At the r2SCAN level, Si: the Si(001) surface with 2 Br and 2 Si added, structure 16c039 shows an energy from the start of -2.73 eV. At the PBEsol level, HfO2: monoclinic HfO2 with 1 F, 1 La and 1 O added, and 1 Hf removed, in charge state −2, structure d68895 shows an energy from the start of 1.08 eV. According to PBEsol, ZrO2: monoclinic ZrO2 with 1 N and 3 H added, and 2 O removed, in charge state +2, structure 2f5448 has an energy from the start of -0.62 eV. According to PBEsol, SiC: 4H-SiC with 3 C, 1 P and 1 H added, and 1 Si removed, in charge state +1, structure b07de2 has an energy from the start of 0.47 eV.